DFT results

| Crystal | Symmetry | Theory | Result |
|---|---|---|---|
| NbRuPd | C2/m | r2SCAN | wavelength (dip in reflectance) 470 nm; reflectance (dip in reflectance) 59 % |
| hexagonal AlCu$_{2}$Mg | P6$_{3}$/mmc, No. 194 | r2SCAN | unscreened plasma energy of free electrons 7.32 eV; least unscreened plasma energy over polarisations 6.13 eV; lowest plasmon 14.23 eV; plasmonic quality −ε1/ε2 at 633 nm 0.15; sunlight absorbed by an opaque piece 30 %; daylight through a 10 nm film 18 % |
| cubic Sr$_{6}$Sb$_{2}$ON | Fm-3m, No. 225 | r2SCAN+rVV10 | plasma frequency 2.70 eV; rms Fermi velocity 5.91 ×10⁵ m/s; resistivity times mean free path 40.6 ×10⁻¹⁶ Ω m² |
| cubic IrCrVSi | F-43m, No. 216 | r2SCAN | nearest neighbours (Cr–Si) 2.53 Å; nearest neighbours (V–Cr) 2.53 Å; nearest neighbours (V–Ir) 2.53 Å |